Simulation summary

HSE06 hybrid DFT run on near-interfacial V_O defect with one N atom added, a-SiO2 on a-InGaZnO4, in the amorphous SiO2, 5.6 Å away from interface 1 (remark: one site in one model; a metastable level; the passivant doesn't stay bonded at the defect; includes a wider rearrangement of the stack; an unsure charge correction; its depth differs with its charge; this method missed its lab check) finished: thermodynamic charge-state transition energy (+5/+4) measured from the valence band top of amorphous InGaZnO4 = 0.39 eV